DFT results

compound & functional & bulk modulus [GPa] & measured \\
\hline
InSb-I & GGA-PBE & 37 & bulk modulus 46.5 GPa (300 K, from single-crystal elastic constants) \\